Task: estimate the r2SCAN+rVV10 result for a film of Ti₅Si₃(101̄0) on rhombohedral Al₂O₃(011̄2).
Answer: d_min (film–substrate) 2.06 Å and dipole potential step across the interface 0.744 eV